We ran a learned potential (on structures that it relaxed and DFT didn't) on WCoB (space group Pnma, #62) (ion: Co, by: vacancy, directions: 1) and found that its cobalt vacancy migration energy E_m (machine-learning interatomic potential) is 1.94 eV.